Simulation summary

## HfTe2 (P63mc)
rev-vdW-DF2 results
volume: 30.4 Å³/atom